Simulation summary

Formula  System  Functional  Remark  Theoretical tensile strength (peak normal stress) [GPa]
a perfect crystal of bcc Mo  pulled normal to (332) at 0 K with the lateral lattice held and no shear, in its smallest cell, which allows no slip  GGA-PBEsol  not checked against measurements  46.5